DFT results

compound  space group  functional  net spin moment [μB/atom]
B1 Si2 Ti3 V3  P-62m, No. 189  r²SCAN  0.00
Cl6 Rb2 Ti1 V1  P-3m1, No. 164  r²SCAN+U+rVV10  0.00
Mg2 P2 Sr1  P-3m1, No. 164  r²SCAN  0.00
Mn1 Na1 O2  I41/amd, No. 141  HSE06  0.00
Bi4 Li1 Y3 Zn2  P63/mmc, No. 194  r²SCAN  0.00
Pt1 Sn1 Y1  P-62m, No. 189  r²SCAN  0.00
As2 Au1 Ni3 Se2  P-3m1, No. 164  r²SCAN  0.00
O1 Sr1  Cm, No. 8  r²SCAN  0.00
Cs2PbSnI6  Fm-3m  r²SCAN+rVV10  0.00
Mn1 O1  P-43m, No. 215  r²SCAN+U  1.25
Fe2 Hg1 S4  P-42m, No. 111  r²SCAN  0.00
I1 La1 Te1  Pnma, No. 62  r²SCAN+rVV10  0.00